Simulation summary

crystal & symmetry & system & method & remark & workfunction [eV] & experiment \\
\hline
HfTiVSe₆ & Cm & sheet, 1-layer & rVV10 & - & 5.57 & - \\
(1 0 0) FeCoPt surface & I4mm & t_film = 5.3 Å & PBEsol & - & 4.91 & - \\
(10-11) Sb₃Te₂ surface & R-3m & t_film = 10.9 Å & r2SCAN+SOC & - & 4.83 & - \\
(1 1 0) HfZr₄C₅ surface & I4/mmm & t_film = 7.0 Å & r2SCAN+SOC & - & 3.73 & - \\
Ca₃InGa & - & (001) film, t_film ≈ 8 Å, surface ∥ parent {110}_tet, Y replacing the outermost Ca & HISS & - & 3.52 & - \\
Ir2PdGa3 & P4/mmm & (110) surface, 6.2 Å film & v2-sregTM & - & 4.84 & - \\
(1 1 0) Ru₂PtNiAl₄ surface & P4mm & t_film = 6.4 Å & PBEsol & - & 4.86 & - \\
CaRhSi & P4/nmm & (100) surface, 4.1 Å film & mBEEF & - & 3.38 & - \\
(1 0 1) Ti₅Sb₃ surface & I4/mcm & t_film = 12.0 Å & r2SCAN+rVV10 & - & 4.10 & - \\
(0 0 1) Ti₅O₂ surface & C2/c & t_film = 5.4 Å & PBEsol & - & 3.16 & - \\
(1 1 0) HfTi₃C₂N₂ surface & P4mm & t_film = 8.7 Å & vdW-DF-C09 & - & 3.34 & - \\
(1 1 0) Hf₄ZrCo₅ surface & P4/mmm & t_film = 8.8 Å & HSE06 & doubtful & 4.08 & - \\
Fe3N2 & Pnma & (100) surface, 5.7 Å film & HSE06 & doubtful & 3.63 & - \\
(1 1 0) Ti₃MoGa₂ surface & P4/mmm & t_film = 11.3 Å & r2SCAN-L & - & 4.41 & - \\
(1 0 0) Pd₂Si surface & P4/nmm & t_film = 7.4 Å & LDA & - & 4.66 & Pd2Si (P-62m): work function = 5.1 eV \\
(1 1 0) Ti₅Ru₃ surface & P4/mmm & t_film = 4.3 Å & HSE06 & - & 4.25 & - \\
(1 0 0) Pd₄AuSn surface & C2/m & t_film = 4.2 Å & PBEsol & - & 4.67 & - \\
(1 0 0) YPd₃Au₄ surface & Immm & t_film = 9.9 Å & r2SCAN+SOC & - & 4.44 & - \\
(3 1 1) Sr₂Rh surface & Fm-3m & t_film = 10.9 Å & HISS & doubtful: the cells may differ in a second way, such as a distortion that only some of them made, so their differences needn't come from the stated change & 2.48 & - \\
(10-11) Cr₈Ru₅ surface & R-3m & t_film = 7.9 Å & r2SCAN & - & 4.45 & - \\
(1 1 0) Ni₅Cu surface & P4/mmm & t_film = 6.9 Å & PBEsol & - & 4.97 & - \\
RuIr2NiAl4 & P4mm & (110) surface, 10.5 Å film & optB86b-vdW & - & 5.06 & - \\
Cu₇Zn₂ & - & (10-10) film, approximately 12 Å thick, with Au on the outermost Cu sites & OFR2 & - & 4.81 & - \\
(1 0 0) LaZnRhGe₂ surface & I-4m2 & t_film = 6.2 Å & r2SCAN+SOC & - & 3.83 & - \\
(11-20) CrWCN surface & P3m1 & t_film = 4.2 Å & HSE06 & doubtful & 4.07 & - \\
(0 0 1) Al₅Se₈ surface & F-43m & t_film = 15.6 Å & LDA & - & 5.61 & - \\
Ru₂CoCuAl₄ & - & (110) film, thickness: approx. 8 Å & PBEsol & - & 4.82 & - \\
RuPtNi2Al2 & - & (110) film, about 8 Å thick, with Ge for the outermost Al & r2SCAN & - & 4.92 & - \\
(10-10) YAlSi surface & P-62m & t_film = 12.1 Å & HSE06 & - & 3.04 & - \\
Zr4TiZn & Cmmm & (010) surface, 12.9 Å film & HSE06 & - & 3.66 & - \\
(0 0 1) Sc₅Sb₄S surface & I4/mmm & t_film = 14.2 Å & optB88-vdW & - & 4.28 & - \\
(3 1 1) L12 VRh₃ surface & - & t_film = 6.8 Å & HSE06 & - & 4.43 & - \\